Compound, Case, Method, Remark, Result
single In adatom on a free-standing pristine 1T-TiS2 monolayer, TS for passing through the sheet, r2SCAN+rVV10, -, deformation energy of the sheet 5.08 eV
Sc (single atom) / free-standing 1L h-BN with divacancy, TS for passing through the sheet, r2SCAN+rVV10, -, deformation energy of the sheet 1.08 eV
single Co adatom on a free-standing pristine 1H-WSe2 monolayer, TS for passing through the sheet, r2SCAN+rVV10, -, deformation energy of the sheet 3.25 eV
one Li atom on free-standing monolayer 1H-NbS2 with one S vacancy in the upper face, at the transition state for passing through, rev-vdW-DF2, -, deformation energy of the sheet 3.04 eV
single Nb atom on freestanding 1H-phase WSe2 monolayer with two Se vacancies on opposite faces at nearest sites, TS for passing through the sheet, r2SCAN+rVV10, -, deformation energy of the sheet 4.30 eV
Ta single atom + V_S(top) in free-standing 1T-PtS2 monolayer, TS for passing through the sheet, r2SCAN+rVV10, -, deformation energy of the sheet 1.45 eV
"single Sc atom on S-deficient freestanding monolayer GaS, one S atom removed from the top surface", TS for passing through the sheet, r2SCAN+rVV10, -, deformation energy of the sheet 4.38 eV
Li (single atom) / free-standing 1L h-BN with divacancy, TS for passing through the sheet, r2SCAN+rVV10, -, deformation energy of the sheet 0.30 eV
single Pd atom on freestanding 1H-MoTe2 monolayer with one Te vacancy in the top Te layer, TS for passing through the sheet, r2SCAN+rVV10, -, deformation energy of the sheet 2.87 eV
"Nb adatom on free-standing N-doped monovacancy graphene, with the 3 atoms around the C vacancy replaced by N", TS for passing through the sheet, r2SCAN+rVV10, the saddle is unconfirmed, deformation energy of the sheet 3.59 eV
single lithium adatom on a suspended hexagonal SiO2 bilayer without defects, TS for passing through the sheet, r2SCAN+rVV10, -, deformation energy of the sheet 0.25 eV
one Li atom on free-standing monolayer 1T-ZrS2 with one S vacancy in the upper face, at the transition state for passing through, r2SCAN+rVV10, -, deformation energy of the sheet 0.74 eV
one In atom on free-standing monolayer h-BN with a single B vacancy whose 3 rim atoms are replaced by O, at the transition state for passing through, r2SCAN+rVV10, -, deformation energy of the sheet 7.08 eV
one Fe atom on free-standing pristine monolayer 1T-HfS2, at the transition state for passing through, r2SCAN+rVV10, -, deformation energy of the sheet 2.87 eV
one In atom on free-standing graphene with a divacancy whose 4 rim atoms are replaced by O, at the transition state for passing through, r2SCAN+rVV10, -, deformation energy of the sheet 3.87 eV
one Cu atom on free-standing monolayer 1H-WSe2 with one Se vacancy in the upper face, at the transition state for passing through, r2SCAN+rVV10, the path crosses beside the opening, deformation energy of the sheet 2.65 eV
single Ag atom on freestanding 1H-MoS2 monolayer with one S vacancy in the top S layer, TS for passing through the sheet, r2SCAN+rVV10, -, deformation energy of the sheet 6.00 eV
"single Fe atom on free-standing graphene with a four-atom hole made by removing one C and the three atoms bonded to it, whose 6 rim atoms each carry one H", TS for passing through the sheet, r2SCAN+rVV10, -, deformation energy of the sheet 3.32 eV
free-standing pristine h-BN monolayer with one Ca adatom, TS for passing through the sheet, r2SCAN+rVV10, -, deformation energy of the sheet 13.72 eV
one Ir atom on a perfect GaS monolayer without a substrate, TS for passing through the sheet, r2SCAN+rVV10, -, deformation energy of the sheet 2.88 eV
one Ne atom on free-standing pristine monolayer 1T-PtSe2, permeation TS, r2SCAN+rVV10, bonds of the sheet break open; may not be converged, sheet deformation energy 3.85 eV
one Li atom on free-standing monolayer 1T-PtSe2 with one Pt vacancy, at the transition state for passing through, r2SCAN+rVV10, -, deformation energy of the sheet 0.98 eV
one Na atom on free-standing pristine monolayer GaSe, at the transition state for passing through, r2SCAN+rVV10, -, deformation energy of the sheet 3.18 eV
Co single atom + V_S(top) in free-standing 1T-PtS2 monolayer, TS for passing through the sheet, r2SCAN+rVV10, -, deformation energy of the sheet 2.42 eV